First-principles data

- Zn<sub>6</sub>Mg<sub>6</sub>Ca in #191: HSE (remark: doubtful: it includes the strain energy of another functional's geometry) formation enthalpy -0.1 eV per atom
- GaCrB<sub>2</sub>O<sub>6</sub> in #148: PBEsol+DMFT max. long-lived d moment (PM state) 2.974 μB, maximum short-time (τ = 0) d-shell moment 3.101 μB